First-principles data

compound	space group	case	functional	remark	result
aqueous cleavage of the Hf-O bond of Hf(OH)3-OTi(OH)3 (a cluster model of doped or mixed HfO2) by acid hydrolysis with H3O⁺	-	hydrolytic pathway, 1 M etchant, 3 added explicit waters	LC-ωPBE-D3(BJ)/SMD//B3LYP-D4	this method missed its lab check; the change with temperature is unreliable; the metal has fewer neighbors than in many solids, so may react far more easily than its film; the metal may hold too few waters; ωB97M-V's barriers on metals are below measured ones; forms with a further bridge, which can be much lower, were left out	log10 of the per-bond transition state theory rate in s⁻¹ at 80 °C in 1 M etchant 1.3; log10 of the per-bond transition state theory rate in s⁻¹ at 160 °C in 1 M etchant 3.2
pair of neutral Ar and Lu atoms in vacuum	-	lowest-energy state found, μ > 0 for Lu(δ+) polarity	scalar-relativistic r2SCAN	-	μ(R = 3.5 Å) -0.69 D
amorphous InGaZnO4	-	In atom (bonded to 6 O; 3.75 Å from the defect) at an O vacancy holding one H (charge -1; as H on metal; the missing O was bonded to 3 In and 1 Ga; nearest metals In at 1.6 Å, In at 1.8 Å, In at 2.2 Å, Zn at 3.5 Å and Ga at 3.6 Å)	LAK on r2SCAN geometries	such values missed their lab check, which had only other elements; a learned potential made the glass; metals trap two of the electrons, and in HSE06 such forms are almost never as stable as charge +1; the sign means little, as η is near 1	¹¹⁵In quadrupole coupling C_Q (eQV_zz/h) 90 MHz
bare Mo(110)	-	O atom (in MoO2; bonded to Mo, and to 3 Mo of the surface) of the adsorbed product of the step MoO2Cl* → MoO2* + Cl* (earlier: MoO2Cl2 dissociates at its bond to Cl), coverage 0.89 per nm²	RPBE ΔSCF on r2SCAN+rVV10 geometries	not checked against measurements; the product may have lower forms	O 1s BE shift (after adding the work function of the surface without adsorbates, reference: O attached to Mo in MoO2Cl2 vapor) -2.89 eV
β-Si3N4(0001) with 6.0 Si-H and 6.0 NH per nm²	-	reaction Si-H* + BuSH → Si-SBu* + H2 (BuSH = butanethiol), 1.50 nm² cell	ωB97M-V//r2SCAN+rVV10	not checked against measurements	ΔE, separated reactants → adsorbed products -0.76 eV; reaction energy from the separated reactants to the separated products -0.69 eV; energy required to desorb the gaseous product 0.08 eV
clean Si(001) 2×1 surface terminated by two atomic layers of Ge	-	reaction SiHCl3(g) → SiHCl2* + Cl* (dissociative adsorption; the two halves go to the two atoms of one dimer) at whichever two nearby dimer atoms give the lowest path (bare Ge and bare Ge), in-plane supercell area 2.36 nm²	r2SCAN+rVV10	not checked against measurements	E_ads before reaction (negative = bound) -0.41 eV; reaction energy with the separated reactants as the zero of energy, to the product -1.62 eV
InGaZnO4 (R3m) with Ti on 6.25% of the Ga sites (7.7×10²⁰ cm⁻³)	-	crystal with Ga and Zn in separate layers, periodic array of neutral dopants, at the undoped r2SCAN lattice, no spin-orbit coupling	r2SCAN	the same calculation in HSE06 missed its lab check	Fermi level position above the VBM 2.784 eV; upward shift of the absorption onset energy 1.044 eV; optical effective mass of the conduction electrons 0.404 m_0; bare free-carrier plasmon energy 1.62 eV
ZnMe2 adsorbed on Si(100)-(2×1), with one H on each dimer atom	-	undissociated, 0.85 molecules/nm²	HSE06-D3//r2SCAN+rVV10	not checked against measurements; at best metastable, as a reacted form is lower in r2SCAN+rVV10	adsorption energy E_ads (negative = exothermic) -0.48 eV
amorphous Al2O3 with 7.2 OH/nm²	-	reaction [C6H6N]* + MoOCl4 → Cl* + [C6H6N]MoOCl3 at a full inhibitor layer of aniline (bound by aniline + OH* → C6H6N* + H2O; 4.5 per nm²), less one molecule per cell,, in-plane cell area 1.11 nm²	optB88-vdW//r2SCAN+rVV10	not checked against measurements; from a constrained structure, not a true saddle; one patch of a glass that a learned potential made; the slab has a lower form	saddle-point energy relative to the isolated reactants -0.43 eV; activation barrier from the adsorbed state 0.84 eV
a single N adatom on Al(111)	-	-	PBEsol	not checked against measurements	adatom binding energy relative to the free atom (negative = bound) -6.838 eV
alpha-BeO	-	Be vacancy (VBe), minimum-energy configuration at every charge state	HSE06	not checked against measurements	relaxation volume (charge state -1, electron reservoir at the VBM) 3.5 Å³; defect relaxation volume in charge state -1 at E_F = E_CBM -4.5 Å³; sensitivity of the defect formation energy to biaxial tensile strain in the (001) plane, charge state -1, electron chemical potential at the VBM -196 meV/%; strain derivative of the defect formation energy under uniaxial tension along [100], charge state -1, Fermi level at the VBM -74 meV/%
α-cristobalite SiO2(101) with 2.4 OSiMe3 and 2.4 OH per nm²	-	F atom (bonded to B; one of 3 alike) of intact adsorbed BF3, coverage 0.61 per nm²	r2SCAN on r2SCAN+rVV10 geometries	one of several forms of this termination	Q_Bader of F (ground state) -0.84 e; net Bader charge of the core-ionized fluorine atom, core-hole charge included -0.01 e; Bader electrons gained by the adsorbate upon core-hole creation (overestimates the charge transfer) 0.10; difference between the highest and lowest initial-state F 1s shifts of like atoms 0.17 eV
gas-phase ion-pair formation e⁻ + Al(allyl)Me2 → AlMe2⁺ + allyl⁻ + e⁻	-	-	ωB97M-V//ωB97X-D3(BJ)	not checked against measurements	0 K thermochemical threshold energy 8.54 eV
a-InGaZnO (In:Ga:Zn = 4:2:3)	-	In atom (neighbours O at 2.12, 2.22, 2.23, 2.24 and 2.60 Å; H at 1.87 Å; nearest metal Zn at 3.36 Å; 1.87 Å from the defect) at interstitial H (charge -1; as H on metal; nearest metals In at 1.9 Å, In at 1.9 Å, Zn at 3.5 Å, Zn at 3.5 Å and In at 3.6 Å)	LAK ΔSCF on r2SCAN geometries	not checked against measurements; a learned potential made the glass; usually not the lowest form at this charge; includes a lasting rearrangement of the glass; without the cell's charged background, about 0.2 eV higher per unit of positive charge	In 3d chemical shift in binding energy, referenced to the average of all In sites in the defect-free film 0.24 eV
P42/nmc-phase HfO2 with 6.25% Gd and 6.25% Sc cation substitution, compensated by vacancies on 3.12% of the O sites	-	stress-free, Hf28Gd2Sc2O62 SQS supercell, one configuration	HSE06 on r2SCAN+rVV10 geometries	not checked against measurements; the tetragonal cell is distorted, and is tetragonal only on average; 4f levels left out	highest occupied level relative to that of the polar Pca2_1 phase, aligned at the anions -0.12 eV; ΔE_CBM vs polar Pca21 phase (anion alignment) 0.65 eV
Al1 Ni1	Pm-3m	N-O pair (both atoms off-center substitutionals on Ni sites), CsCl-type, 108-site supercell, N–O separation 2.72 Å, lattice-site separation 2.86 Å, no shared host neighbors, N coordinated to 1 Ni and 4 Al, O to 4 Al	RPBE on rescaled r2SCAN geometries	not checked against measurements; may include binding to the vacancies beside the guests; the interaction reaches far, so further shells and periodic images may matter	binding energy E_b (positive values indicate an attractive interaction) 1.236 eV